Calculated properties

Q: What does DFT (r2SCAN) give for the V(S)–H(i) complex in cubic SZn (q = +1, C2v)?
A: The H–Zn separation averaged over 2 neighbours of the defect's hydrogen atom (64-site supercell, single-k-point sampling) is 1.787 Å and the net spin magnetic moment is 0 μ_B.